Simulation summary

r²SCAN+SOC predicts that a neutral Ag-on-In antisite (10-fold site) in SrAg4In8 (C2/m) (26-atom cell) has a near-Fermi-level density of states (DOS, window half-width ≈ 0.4 eV) of 0.303 states/eV per atom.